Computed values

According to DFT (PBE), InAl3N3As [P3m1] (+3% biaxial strain in the (0001) plane) has a density of states N(E) averaged over approximately E_F ± 0.2 eV of 0.113 states/eV per atom.
According to DFT (PBEsol), TiAs [Fm-3m] (on the lattice of ZrAs) has a density of states N(E) averaged over approximately E_F ± 0.2 eV of 0.963 states/eV per atom, an avg. Fermi velocity v_F of 3.721 10⁵ m/s, a G_VRH of 44.87 GPa, a Hill-averaged Young's modulus of 107.8 GPa, a second-order elastic constant C11 of 138.8 GPa and a second-order elastic constant C12 of 20.85 GPa.
At the BLYP level, MoNbSi4 [Amm2] shows a density of states N(E) averaged over approximately E_F ± 0.2 eV of 0.597 states/eV per atom.
At the DFT (r2SCAN) level, KSbP2 [Fd-3m, No. 227] shows a density of states N(E) averaged over approximately E_F ± 0.2 eV of 0.931 states/eV per atom.
At the DFT (PBE) level, Co4Mn3Al intermetallic [Im-3m, No. 229] shows a density of states N(E) averaged over approximately E_F ± 0.2 eV of 0.565 states/eV per atom, an electron spin polarization in an energy window around E_F of 86.87 % and a largest on-site spin moment of 2.625 μB.
At the optB88-vdW level, calcium lanthanum titanium oxide (CaLaTi2O6) [Fm-3m, No. 225] shows a density of states N(E) averaged over approximately E_F ± 0.2 eV of 0.271 states/eV per atom.
At the DFT (PBEsol) level, Cu6PtGa [P4/mmm] shows a density of states N(E) averaged over approximately E_F ± 0.2 eV of 0.359 states/eV per atom.
According to DFT (r2SCAN), Mo2Ni [Fm-3m] has a density of states N(E) averaged over approximately E_F ± 0.2 eV of 1.195 states/eV per atom.
According to DFT (PBEsol), WP2 [Cmc21] (+2.4% shear strain between [010] and [001]) has a density of states N(E) averaged over approximately E_F ± 0.2 eV of 0.182 states/eV per atom, an energy difference ΔE with respect to the unstrained lattice of 4.265 meV per atom and a shearing stress of 3.919 GPa.
At the AM05 level, WMo4As3P2 [Cm, No. 8] (+2% isotropic strain within the (010) plane) shows a density of states N(E) averaged over approximately E_F ± 0.2 eV of 0.479 states/eV per atom.
According to LAK, Co2Ni2SiGe3 [Pm, No. 6] has a density of states N(E) averaged over approximately E_F ± 0.2 eV of 0.242 states/eV per atom.
According to DFT (PBE), zinc silver aluminum arsenide (Zn2Ag2AlAs) [P4mm, No. 99] has a density of states N(E) averaged over approximately E_F ± 0.2 eV of 0.257 states/eV per atom.